DFT results

Crystal & Symmetry & Method & Energy of mixing ΔE_mix (reference states: In2Ga3As4Sb and In2Al3As4Sb, both in space group Cm) [meV/atom] \\
\hline
monoclinic In2AlGa2As4Sb & Cm, no. 8 & GGA-PBEsol & 0.230 \\